Simulation summary

With PBEsol, we obtain for silver fluoride (AgF) [No. 194] (-1.2% biaxial strain parallel to (0001)) a wavenumber of the lowest-lying optical phonon at the Brillouin zone centre (negative if imaginary) of 49.39 1/cm.

With PET-MAD-S 1.6 (machine-learned potential), we obtain for AgZn2Ga [R3m] a wavenumber of the lowest-lying optical phonon at the Brillouin zone centre (negative if imaginary) of 55.90 1/cm.